{"compound": "monoclinic hafnium oxide", "system": "Sc_Hf defect, μ_tot(q = 0) = 1 μB, μ_tot(q = -1) = 0 μB", "method": "HISS", "remark": "the same atoms are lower as another defect; such values missed their lab check", "effective phonon energy (charge 0, along the 0/-1 configuration coordinate) [meV]": 30, "relaxation energy (charge -1, from the geometry of charge 0) [eV]": 1.47, "Huang Rhys factor (charge -1, from the geometry of charge 0)": 40, "effective phonon energy (charge -1, along the 0/-1 configuration coordinate) [meV]": 32, "emission width at 0 K (electron capture at charge 0) [eV]": 0.57}